Computed values

With ωB97M-V/SMD//B3LYP-D4, we obtain for the breaking of the silicon-silicon bond in Si(SiH3)F2-SiH3 (a molecular model of silicon) by the F⁻ ion in water (2 extra explicit H2O, [etchant] = 1 M, associative pathway) (remark: this method missed its lab check; the change with temperature is unreliable) a Δ‡G at 80 °C (greatest increase from the reactants or any preceding local minimum) of 58.4 kJ/mol and a per-bond log10 TST rate (rate in s⁻¹) for 1 M etchant at T = 80 °C of 4.2.
With ωB97M-V/SMD//B3LYP-D4, we obtain for the hydrolytic cleavage of Si-O in Si(OH)3-OH facilitated by H2SO4, in water (1 M pre-complexed etchant, +3 explicit H2O, associative route) (remark: this method missed its lab check; the change with temperature is unreliable) a Δ‡G at 80 °C (greatest increase from the reactants or any preceding local minimum) of 71.4 kJ/mol, a log10 of the per-bond transition state theory rate in s⁻¹ at 80 °C with 1 M preformed etchant complex of 2.3, a Δ‡G at 160 °C (greatest increase from the reactants or any preceding local minimum) of 87.3 kJ/mol and a log10 of the per-bond transition state theory rate in s⁻¹ at 160 °C with 1 M preformed etchant complex of 2.4.
With ωB97M-V/SMD//B3LYP-D4, we obtain for the aqueous scission of the indium–nitrogen bond in InCl2(H2O)-NHIn(OH)2(H2O) (a molecular model for InN) by HF in the presence of H3O⁺ (reactants plus 3 explicit H2O, preformed etchant complex conc. 1 M, incoming group attaches to the metal first) (remark: this method missed its lab check; the change with temperature is unreliable; the metal has fewer neighbors than in many solids, so may react far more easily than its film; the metal may hold too few waters; ωB97M-V's barriers on metals are below measured ones; forms with a further bridge, which can be much lower, were left out) a Δ‡G at 80 °C (greatest increase from the reactants or any preceding local minimum) of 63.6 kJ/mol and a log10 of the per-bond transition state theory rate in s⁻¹ at 80 °C with 1 M preformed etchant complex of 3.5.
Calculations on the breaking of the Si-O bond in a cluster model of SiO2, Si(OH)F2-OSiH3, on reaction with H3PO4 in the aqueous phase (2 extra explicit H2O, [etchant] = 1 M, associative pathway) with ωB97M-V/SMD//B3LYP-D4 (remark: this method missed its lab check; the change with temperature is unreliable) yield a Δ‡G at 80 °C (greatest increase from the reactants or any preceding local minimum) of 57.1 kJ/mol, a per-bond log10 TST rate (rate in s⁻¹) for 1 M etchant at T = 80 °C of 4.4, a Δ‡G at 160 °C (greatest increase from the reactants or any preceding local minimum) of 72.6 kJ/mol and a per-bond log10 TST rate (rate in s⁻¹) for 1 M etchant at T = 160 °C of 4.2.